First-principles data

Crystal  System  Method  Remark  log10 of the Mo(110)/SiO2 uptake rate ratio at 250 °C  log10 of the Mo(110)/SiO2 uptake rate ratio at 350 °C
bare Mo(110) surface relative to amorphous SiO2 with 4.1 OH nm⁻²  initial uptake of bis(acetylacetonato)dicarbonylruthenium with no inhibitor, precursor pressure of 10 Pa  transition-state theory on optB88-vdW//r²SCAN+rVV10 (no better than guessing on published processes)  r2SCAN+rVV10 missed its lab check on sticking probabilities; first steps on ideal surfaces, not a film's selectivity; one patch of a glass that a learned potential made; the slab has a lower form; this approach missed its lab check on selectivity; uptake on Mo(110) may be too high; uptake on SiO2 is rough  9.8  8.8